Crystal & Symmetry & System & Method & Remark & Result \\
\hline
orthorhombic ordered ZnTe$_{0.8}$S$_{0.2}$ & Imm2, #44 & hole self-trapping & r2SCAN+rVV10 & no self-trapped carrier was found & E$_{ST}$ 0.00 eV \\
hexagonal aluminium diboride (AlB$_2$) & P6/mmm, #191 & dilute Ba substitutional on Al (BaAl) & r2SCAN & with a chemical potential of 0.0 eV for the replaced atom & enthalpy of solution from the pure element 6.22 eV \\
BaNb2O6 & Pbam & - & r2SCAN with HSE06 band edges & only lower bounds & p-type Fermi-level pinning energy relative to the valence band maximum 1.24 eV; n-type doping limit below the CBM -0.34 eV \\
Mn4Al11 & P-1 & (001) surface, ending in Mn over 2 Al & r2SCAN & - & isotropic part of the surface stress tensor (positive for tension) 0.8 N/m \\
(0001)-oriented hexagonal zirconium iron phosphide ZrFe$_6$P$_4$ surface & P$\bar{6}$m2, #187 & Fe$_3$P$_3$-terminated, with ZrFe$_3$P beneath & r2SCAN & - & WF 4.98 eV \\
tetragonal Hf$_3$SiO$_8$ & I$\bar{4}$2m, #121 & H interstitial (H$_{\mathrm{i}}$), at the allowed chemical potentials that minimize its formation energy & r2SCAN with HSE06 band edges & - & formation energy (charge +1, Fermi level at VBM) -1.75 eV; formation energy (charge -1, Fermi level at VBM) 6.63 eV \\
orthorhombic PaO$_2$Br & Cmcm, #63 & - & HSE06 & - & calculated energy band gap of an isolated layer 4.05 eV \\
GeP & P-3m1 & - & r2SCAN+rVV10 & - & nearest-neighbour spacing d(P–P) 2.18 Å; distance between the nearest germanium and phosphorus atoms 2.44 Å \\
orthorhombic silver(I) selenate (Ag$_2$SeO$_4$) & Fddd, #70 & (010) slab, terminated by 2 O, with Ag beneath, from the bulk band edges & HSE06 & - & conduction band minimum below the vacuum level 5.24 eV \\
orthorhombic rubidium calcium tribromide (RbCaBr$_3$) & Pnma, #62 & (010) slab, RbBr-terminated, with Br beneath, from the bulk band edges & r2SCAN+rVV10 & - & conduction band minimum below the vacuum level 0.91 eV \\
tetragonal La$_4$SnBi$_2$ intermetallic & I$\bar{4}$2d, #122 & (110) slab, terminated by a half-occupied layer of La, with Bi beneath & r2SCAN+rVV10 & - & surface formation energy 1.08 J m⁻² \\
Cu2MgSiTe3S & Cm & self-trapped hole & r2SCAN+rVV10 & no self-trapped carrier was found & E$_{ST}$ 0.00 eV \\
anatase titanium(IV) oxide & - & Ge$_{\mathrm{i}}$ diffusion, q = +4 & RPA+ on HSE06's orbitals & this method missed its lab check & migration barrier in all three dimensions 1.39 eV \\
ScOI & C2/m & (100) surface, ending in I over I and 2 Sc, from the bulk band edges & r2SCAN+rVV10 & - & conduction band minimum below the vacuum level 3.73 eV \\
monoclinic Na$_2$Sb$_4$O$_7$ & C2/c, #15 & Cl substitutional on O (ClO), 8f site at (0.21, 0.32, 0.04), most favorable growth conditions for the defect & r2SCAN with HSE06 band edges & further charges may be stable & E$_{form}$ (E$_F$ at midgap) 1.10 eV \\
Ba2RuRhSi2 & P-4m2 & - & r2SCAN+rVV10 & - & exfoliation energy 35.2 meV/Å^2; energy per atom required to isolate a layer from the bulk 103 meV atom⁻¹; single-layer electronic density of states at the Fermi energy 0.73 per eV per atom; work function of the layer 2.45 eV; net magnetic moment of the monolayer 0.46 μB per formula unit \\
Pb0.75Ir0.25O2 & P42/mnm & random alloy & r2SCAN & - & formation energy -0.94 eV/atom \\
(110)-oriented tetragonal mercury beryllium sulfide Hg$_3$BeS$_4$ surface & I$\bar{4}$2m, #121 & HgBeS$_2$-terminated, with S beneath, from the bulk band edges & r2SCAN & - & IP 5.94 eV \\
(20$\bar{1}$)-oriented monoclinic Ag$_2$Ga$_2$TeSe$_3$ surface & C2, #5 & Se-terminated, with Ga beneath, from the bulk band edges & r2SCAN+rVV10 & - & IP 5.54 eV \\
Ga4As3P & P-43m & neutral P vacancy, P-rich & r2SCAN & - & ΔE$_f$ 4.04 eV \\
orthorhombic strontium calcium zinc phosphide SrCaZnP$_2$ & Cmc2$_1$, #36 & C substitutional on P (CP), 4a position with (x, y, z) = (0, 0.17, 0.73) & r2SCAN with HSE06 band edges & further charges may be stable & (0/−) thermodynamic transition level above the valence band edge 0.15 eV; (0/−) thermodynamic transition level below the conduction band edge 0.85 eV \\
InP & F-43m & Zr migration by the interstitial mechanism, zinc-blende, charge +4 & r2SCAN & - & energy barrier for three-dimensional migration 2.38 eV \\
Cs2PaF7 & C2/c & (20-1) surface, ending in F over F & r2SCAN & - & displacement of surface fluorine atoms away from the middle of the slab -0.30 Å \\
(110)-oriented orthorhombic Cd(NH$_3$)$_2$B$_6$O$_{10}$N$_2$H$_6$ surface & Fdd2, #43 & terminated by H (out of NH$_4$B$_2$O$_2$), with a half-occupied layer of O, B, NH$_3$B$_2$O$_2$ (out of NH$_4$B$_2$O$_2$) and H$_2$O$_2$ beneath, from the bulk band edges & r2SCAN+rVV10 & - & conduction band minimum below the vacuum level 2.17 eV \\
Al$_{2.5}$Ir$_{1.5}$C$_3$ & R$\bar{3}$m, #166 & random mixed crystal & r2SCAN & The cell didn't keep the structure that is given, since its atoms lie 0.32 Å (rms) from their sites, so its values are those of a distorted form & mean Al–C bond distance in the given structure 2.06 Å; mean Ir–C bond distance in the given structure 2.16 Å \\
hexagonal La$_{10}$Si$_8$O$_3$ & P6/mmm, #191 & isolated Co solute atom & r2SCAN & it replaces Si; with a chemical potential of -1.13 eV for the replaced atom & enthalpy of solution from the pure element 0.42 eV \\
Y7ScO12 & C2/c & (110) surface, ending in YO3 over Y2O3, from the bulk band edges & r2SCAN & - & conduction band minimum below the vacuum level 0.52 eV \\
(0001)-oriented trigonal NiSnTeO$_6$ surface & P$\bar{3}$1c, #163 & terminated by a half-occupied layer of NiTe, with 3 O beneath & r2SCAN+U & - & offset of occupied surface levels above the VB edge 1.09 eV; isotropic part of the surface stress tensor (positive for tension) -1.6 N/m \\
monoclinic hafnium(IV) oxide & P2$_1$/c, #14 & Lu-La pair (LuHf–LaHf) & r2SCAN & - & E$_b$ for (La$_{\mathrm{Hf}}$–Lu$_{\mathrm{Hf}}$)$^{2-}$ from La$_{\mathrm{Hf}}^{-}$ + Lu$_{\mathrm{Hf}}^{-}$ (> 0 is attractive) -0.15 eV \\
AgIn$_{0.375}$Ga$_{0.625}$Se$_2$ & I$\bar{4}$2d, #122 & random mixed crystal & r2SCAN+rVV10 & - & mixing enthalpy ΔH$_{mix}$ 3.0 meV atom⁻¹; interaction parameter Ω 0.051 eV per shared site; crystallographic density D$_x$ 5.72 g/cm3; (V − V$_{Vegard}$)/V$_{Vegard}$ -0.1 % \\
(011)-oriented orthorhombic yttrium palladium silicide Y$_5$Pd$_4$Si$_6$ surface & Immm, #71 & Pd-terminated, with Si beneath and, on the other side, YSi-terminated, with Y beneath & r2SCAN & - & averaged surface energy E$_{surf}$ 1.43 J m⁻²; average of the principal surface stresses (mean of both faces, tension positive) 0.5 N/m \\
AgZnGaTe3 & Cm & Ag vacancy & DD-RSH-CAM & - & (0/−) thermodynamic transition level above the valence band edge 0.03 eV; (0/−) thermodynamic transition level below the conduction band edge 1.21 eV \\